bare Co(0001) surface, Mo atom (in C5MoO5; bonded to 5 C, and to 3 Co of the surface) of the adsorbed product of the step Mo(CO)6 → Mo(CO)5* + CO*, adsorbate coverage of 1.19 per nm²; r²SCAN+rVV10 (remark: the product may have lower forms); distance from Mo to its nearest bonded C neighbour: 1.99 Å; d$_{max}$(Mo–C): 2.14 Å; d$_{min}$(Mo_ads–Co_surf): 2.54 Å; largest Mo(adsorbate)–Co(surface) bond distance: 3.07 Å; perpendicular height above the outermost heavy atom of the adsorbate-free substrate: 2.3 Å